## intermetallic Mg₄Ag₃Ga [P4/mmm]
SevenNet-l3i5 (machine-learned potential) results
lowest Γ-point phonon frequency excluding acoustic modes (imaginary reported as negative): 47.59 cm-1

## layered perovskite Sr₂VO₄, +3% (001) biaxial strain
r²SCAN results
remark: doubtful
lowest Γ-point phonon frequency excluding acoustic modes (imaginary reported as negative): -95.98 cm-1

## CoC2N2S2 [C2/m], at 0.5 GPa
rVV10 results
remark: doubtful
lowest Γ-point phonon frequency excluding acoustic modes (imaginary reported as negative): 59.63 cm-1

## Y₆SbAs₃Se₂ [C2]
GGA-PBEsol results
lowest Γ-point phonon frequency excluding acoustic modes (imaginary reported as negative): 85.72 cm-1

## rutile-type IrO₂, -2% [100] uniaxial strain
r²SCAN results
lowest Γ-point phonon frequency excluding acoustic modes (imaginary reported as negative): 179.3 cm-1

## nickel gallium phosphide (NiGaP) [F-43m], at the lattice parameters of NiAlP
r²SCAN results
lowest Γ-point phonon frequency excluding acoustic modes (imaginary reported as negative): 238.0 cm-1

## Mg₄BeSe₂Te₃ [Imm2]
HSE results
lowest Γ-point phonon frequency excluding acoustic modes (imaginary reported as negative): 39.19 cm-1

## lead cadmium tin selenide (PbCdSn₂Se₄) [P2/m], -1.5% [100] uniaxial strain
GGA-PBEsol results
lowest Γ-point phonon frequency excluding acoustic modes (imaginary reported as negative): 31.95 cm-1

## potassium thallium strontium bromide (KTlSr₂Br₆) [R3]
GGA-PBEsol results
lowest Γ-point phonon frequency excluding acoustic modes (imaginary reported as negative): 35.51 cm-1
average high-frequency dielectric constant: 3.142
orientationally averaged refractive index in the long-wavelength limit: 1.772
extraordinary minus ordinary refractive index: -0.025

## RuSn2 [I4/mcm], -2% biaxial strain in the (110) plane
HSE results
lowest Γ-point phonon frequency excluding acoustic modes (imaginary reported as negative): 71.02 cm-1

## intermetallic Ca₂Ag₃ [P-3m1]
WC results
lowest Γ-point phonon frequency excluding acoustic modes (imaginary reported as negative): 69.53 cm-1

## intermetallic Ti₄Ni₃ [P6/mmm]
GGA-PBEsol results
lowest Γ-point phonon frequency excluding acoustic modes (imaginary reported as negative): 156.2 cm-1
phonon-limited basal-plane resistivity at 300 K: 42.12 μΩ-cm
phonon resistivity ρph parallel to c at T = 300 K: 28.97 μΩ-cm
λep: 0.457
electron mean free path λ (300 K): 3.042 nm